Compound, System, Functional, Remark, Harmonic wavenumber of the guest with the glass held still (highest mode) [cm-1], Harmonic wavenumber of the guest with the glass held still (2nd highest mode) [cm-1], Harmonic wavenumber of the guest with the glass held still (3rd highest mode) [cm-1], Harmonic wavenumber of the guest with the glass held still (4th highest mode) [cm-1], Harmonic wavenumber of the guest with the glass held still (5th highest mode) [cm-1]
low-density amorphous form of SiO2, "one CO molecule, at one cell's bottleneck, in a ring of 10 Si and 10 O atoms, centred 2.86 Å from the nearest atom of the undisturbed glass, closest contact O to O 2.92 Å, at the transition state", r2SCAN+rVV10, the glass is a bond-switching model, 2190, 130, 130, 80, 50